Compound & Symmetry & Method & Interband imaginary permittivity ε″ at 0.5 eV & Interband imaginary permittivity ε″ at 0.75 eV & Interband imaginary permittivity ε″ at 1 eV & Interband imaginary permittivity ε″ at 1.25 eV & Interband imaginary permittivity ε″ at 1.5 eV & Interband imaginary permittivity ε″ at 2 eV \\
\hline
TaTi$_2$Si$_2$ & #127 & r2SCAN & 59 & 33 & 34 & 31 & 25 & 18 \\